WF6 on beta-Si3N4 (0001) having 6.0 NH2/nm² plus 6.0 NH/nm², coverage 0.67 per nm², intact | r²SCAN+rVV10 | net Bader charge on the adsorbate -0.32 e | vacuum level shift on adsorption 1.16 eV
fluorinated bixbyite In2O3(111), with 3.4 bridging F per nm², etch step *InF2 + *O + HF(g) + HF(g) → *InF2-F + *O-H + HF(g) (HF splitting its H-F bond over InF2 and O, with a second HF as the proton's relay), 1.78 nm² cell | HSE06-D3(BJ)//r²SCAN+rVV10 (remark: not checked against measurements; no saddle was found; the barrier from the intact adsorbed state is unknown) | overall barrier (largest rise from any state to a later one, desorption included) 0.65 eV
clean Si(001)-2×1, with its top two layers of Ge, neutral In atom on Si's site, 2.36 nm² cell | RPBE//r²SCAN+rVV10 (remark: r2SCAN+rVV10 missed its lab check) | segregation energy from the ninth atomic layer to the third atomic layer (between the dimer rows) (negative if favourable) -0.85 eV | segregation energy from the ninth atomic layer to the fourth atomic layer (between the dimer rows) (negative if favourable) -0.53 eV | segregation energy from the ninth atomic layer to the sixth atomic layer (negative if favourable) -0.16 eV
the reaction SiN* → N* + Si* on Ni/Si-terminated NiSi(111) | optB88-vdW//rev-vdW-DF2 (remark: the same calculation in rev-vdW-DF2 missed its lab check) | activation barrier from the adsorbed reactant 0.84 eV
Σ7 (111) twist grain boundary in diamond-cubic Si | DFT-r2SCAN (remark: may depend on the cell's size) | radius of the largest interstitial hole, to the nearest nucleus 2.59 Å
a single Cu adatom on 4H-SiC(0001), with one H on each top Si atom | DFT-PBEsol (remark: the same calculation in r2SCAN+rVV10 missed its lab check on barriers) | hopping diffusion barrier in the easiest direction 0.321 eV
amorphous indium gallium zinc oxide with an atomic ratio of In:Ga:Zn = 4:2:3, In atom (bonded to 4 O at 2.03 to 2.11 Å), defect-free, quenched sample 1 | r²SCAN with semicore states (remark: such values missed their lab check, which had only other elements; a learned potential made the glass) | quadrupole coupling C_Q of ¹¹⁵In 404 MHz
GaMe3 adsorbed on dried amorphous SiO2, with strained, exposed Si and 1.4 free OH per nm², coverage 0.69 per nm², intact | r²SCAN+rVV10 (remark: one small patch, and a learned potential made the glass; the surface is metastable, as it has a lower form; at best metastable, as a reacted form is lower in r2SCAN+rVV10) | shortest bond from adsorbate Ga to surface O 2.29 Å | largest change in Ga-C bond length on adsorption 0.014 Å
bare Rh(111) slab, surface Rh atom (bonded to 9 Rh, and to Mo of the adsorbate; 0.1 Å below the adsorbate-free surface's top heavy atom) beside the adsorbed product of the step MoCl5 → MoCl4* + Cl*, coverage 1.01 per nm² | PBEsol ΔSCF on r²SCAN+rVV10 geometries (remark: its lab check passed, but had no case like this; the product may have lower forms) | core-level Rh 3d5/2 binding energy (from the Fermi level, calibrated to one measured line) 307.29 eV | core-level Rh 3d5/2 binding-energy shift (relative to the substrate's own line) 0.08 eV
HfO2:Ti (Pca2₁, Ti on 3.12% of cation sites), stress-free, one quasi-random Hf31TiO64 cell, uniform polarization reversal with the polar and spacer layers swapping roles | DFT (LDA) (remark: the same calculation in r2SCAN+rVV10 missed its lab check; real films switch at far lower fields) | intrinsic coercive field from the path's steepest slope (forward) 20.8 MV/cm | intrinsic coercive field from the path's steepest slope (backward) 20.8 MV/cm
an isolated pair of neutral Y and Lu atoms, lowest electronic state found, classical scattering by the repulsive part of the potential, by centre-of-mass energy | scalar-relativistic ωB97M-V (remark: not checked against measurements) | momentum-transfer cross section (at 100 eV) 5.01 Å² | momentum-transfer cross section (at 300 eV) 3.20 Å² | momentum-transfer cross section (at 1000 eV) 1.82 Å² | momentum-transfer cross section (at 3000 eV) 1.01 Å²
W at the Mo(110)/TiN(111) coincidence interface with Ti-terminated TiN, one solute atom per 0.98 nm², matched at 14:13 surface cells, rotated by 0.8°, TiN strained by 0.2% and -2.7% | DFT-PBEsol (remark: the same calculation in r2SCAN missed its lab check; an idealized interface, with no sites tried inside the TiN) | Rice-Wang change in the work of separation per solute atom (negative if embrittling) (solute on the Mo fracture surface) 0.01 eV
titanium at the Σ7 (21-30)[0001] symmetric tilt grain boundary in hcp ruthenium, one solute atom per 0.61 nm² | DFT-r2SCAN (remark: only its sign was checked against measurements; the host has moments that may be an artifact) | Rice-Wang change in the work of separation per solute atom (negative if embrittling) (solute left where the cleavage finds it) 0.31 eV | change in the work of separation per area (solute left where the cleavage finds it) 0.08 J/m²
rock-salt TiN [Fm-3m], Ga on Ti's site | DFT-PBEsol (remark: not checked against measurements) | relaxation volume 0.8 Å³ | slope of the formation energy with tensile biaxial strain in the (001) plane -25 meV/% | slope of the formation energy with tensile strain under uniaxial stress along [100] -10 meV/%
amorphous InGaZnO4, O atom (bonded to 3 In and 1 Ga; 3.07 Å from the defect) at an O vacancy (charge 0; the missing O was bonded to 1 In, 2 Ga and 1 Zn; nearest metals Ga at 1.5 Å, Ga at 1.7 Å, Zn at 2.2 Å, In at 2.4 Å and Ga at 3.5 Å) | DFT-r2SCAN (remark: such values missed their lab check; a learned potential made the glass) | quadrupole coupling C_Q of ¹⁷O 2.58 MHz | field-gradient asymmetry η 0.49
slab model of the orthorhombic Pca21 Hf0.5Zr0.5O2 (111) surface (free-standing, 5 cation layers), polar axis c, Hf and Zr in alternate planes, with 1 HCl taken up on each face per 45 Å² cell | r²SCAN on r²SCAN+rVV10 geometries (remark: not checked against measurements) | energy of the crystal that it was cut from relative to the bulk monoclinic (P21/c) phase 54.6 meV per cation
reaction MoO2Br2* + Si* → MoO2Br* + SiBr* on Si-terminated tetragonal MoSi2(112) | harmonic transition-state theory on r²SCAN+rVV10//rev-vdW-DF2 (remark: the same calculation in rev-vdW-DF2 missed its lab check on barriers; the surface itself rearranges) | log10 of the backward rate constant in s⁻¹ (300 °C, per site at unit coverages) -2.2
ZnO, point defect H(i), charge +1, no free-carrier scattering, 1e20 defects/cm³, 300 K, relaxation-time approximation | r²SCAN + T-matrix and Boltzmann transport (remark: this method missed its lab check on dopants that give free carriers; the defect's scattering is probably a little low; rough, as an atom is too loosely held to be harmonic) | phonon frequency (below which 50% of the heat is carried) 2.4 THz | phonon mean free path (below which 50% of the heat is carried) 46 nm
hexagonal ZrReSi [#189], r2SCAN structure | DFT-r2SCAN | product ρλ of resistivity and mean free path (constant mean free path, along a) 61.9 ×10⁻¹⁶ Ω m² | product ρλ of resistivity and mean free path (constant mean free path, along c) 20.7 ×10⁻¹⁶ Ω m² | product ρλ of resistivity and mean free path (constant mean free path, from the conductivity's mean over directions) 37.2 ×10⁻¹⁶ Ω m²
m-ZrO2, point defect Va(O), on the O site with 4 Zr neighbours at a mean 2.21 Å, net spin 0 μB at charge 0 and 1 μB at charge -1 | HISS | mass-weighted displacement ΔQ between the charge states (0/-1) 1.65 amu^½ Å | largest displacement of an atom between the charge states (0/-1) 0.11 Å
hexagonal VSi2 [#180] | PBEsol on rescaled r²SCAN geometries (remark: not checked against measurements) | bulk ballistic conductance per area at 300 K (along [2-1-10]) 0.430 ×10¹⁵ S/m²
tetragonal (P42/nmc) ZrO2 with Ti on 9.38% of the cation sites, stress-free, one quasi-random Zr29Ti3O64 cell | r²SCAN+rVV10 | volume per cation site 33.47 Å³
two-atom system of uncharged Co and Hf in free space, lowest electronic state found | scalar-relativistic r²SCAN | highest occupied orbital energy (0.7 Å apart) -3.68 eV | highest occupied orbital energy (0.8 Å apart) -3.69 eV | highest occupied orbital energy (0.9 Å apart) -3.52 eV | highest occupied orbital energy (1 Å apart) -3.44 eV | highest occupied orbital energy (1.1 Å apart) -3.36 eV | highest occupied orbital energy (1.2 Å apart) -3.25 eV
amorphous indium gallium zinc oxide with an atomic ratio of In:Ga:Zn = 2:1:1, O atom (bonded to 1 In, 1 Ga and 1 Zn; to 1 In, 2 Ga and 1 Zn without the defect; 1.59 Å from the defect) at interstitial H (charge +1; as a hydroxyl; nearest metals Ga at 2.5 Å, Zn at 2.6 Å, In at 2.7 Å, Zn at 2.8 Å and In at 3.0 Å) | DFT-r2SCAN (remark: such values missed their lab check; a learned potential made the glass; includes a lasting rearrangement of the glass) | quadrupole coupling C_Q of ¹⁷O -3.07 MHz | field-gradient asymmetry η 0.61